[r²SCAN+rVV10] Li2HgSiSe4 in P21, monoclinic: shear modulus G = 14 GPa, Young's modulus = 38 GPa
[r²SCAN+rVV10] Mg2CdZnSe4 in I-42m, tetragonal: shear modulus G = 19 GPa, Young's modulus = 50 GPa
[r2SCAN] La5YO8(NO3)2 in P-1, triclinic: shear modulus G = 25 GPa, Young's modulus = 65 GPa
[r²SCAN+rVV10] NiSnF8 in P-1, triclinic: shear modulus G = 20 GPa, Young's modulus = 51 GPa
[r2SCAN] Ca6Au5 in Immm, orthorhombic: shear modulus G = 18 GPa, Young's modulus = 48 GPa
[r2SCAN] ScTaGe in P4/nmm, tetragonal: shear modulus G = 53 GPa, Young's modulus = 139 GPa
[r²SCAN+rVV10] KNa2Sc4Cu5Sn5 in P3m1, trigonal: shear modulus G = 16 GPa, Young's modulus = 40 GPa
[r2SCAN] CuMgZnAlSe4 in I-4: shear modulus G = 26 GPa, Young's modulus = 69 GPa
[r²SCAN+rVV10] silver thioaluminate in Pna21, orthorhombic: shear modulus G = 20 GPa, Young's modulus = 55 GPa
[r2SCAN] ZrNi3Zn9 in C2/m, monoclinic: shear modulus G = 65 GPa, Young's modulus = 166 GPa
[r2SCAN] Ru2O5 in P42/mnm, tetragonal: shear modulus G = 24 GPa, Young's modulus = 63 GPa
[r²SCAN+rVV10] P4O6S in P21/c, monoclinic: shear modulus G = 6 GPa, Young's modulus = 16 GPa
[PBEsol] Hf2Ni8ZnP in Pmmm: shear modulus G = 83 GPa, Young's modulus = 218 GPa
[r2SCAN] Zr2CS2 in P-3m1, trigonal: shear modulus G = 23 GPa, Young's modulus = 58 GPa
[r2SCAN] YAlN2 in Pnma, orthorhombic: shear modulus G = 113 GPa, Young's modulus = 279 GPa
[r²SCAN+rVV10] LiBaMgGaSiN4 in P42: shear modulus G = 77 GPa, Young's modulus = 192 GPa
[r2SCAN] BeGa2SiN4 in Pc, monoclinic: shear modulus G = 145 GPa, Young's modulus = 354 GPa
[r2SCAN] BaAu2SnS4 in C2221, orthorhombic: shear modulus G = 13 GPa, Young's modulus = 36 GPa
[r²SCAN+rVV10] Hf5Te2 in I4/mmm, tetragonal: shear modulus G = 43 GPa, Young's modulus = 104 GPa
[r2SCAN] RhPd3ZnIn3 in R-3m: shear modulus G = 33 GPa, Young's modulus = 92 GPa
[r2SCAN] La3Ga3V2O12 in Ia-3d, cubic: shear modulus G = 68 GPa, Young's modulus = 178 GPa
[r2SCAN] hcp Ir in P63/mmc: shear modulus G = 151 GPa, Young's modulus = 400 GPa; vs experiment: Ir (Fm-3m): shear modulus = 209 GPa (polycrystal, 298 K), Young's modulus = 520 GPa (291 K)
[r²SCAN+rVV10] Sr4Al6O13 in I-43m: shear modulus G = 28 GPa, Young's modulus = 76 GPa
[r²SCAN+rVV10] InTa3S6 in R32, rhombohedral: shear modulus G = 31 GPa, Young's modulus = 73 GPa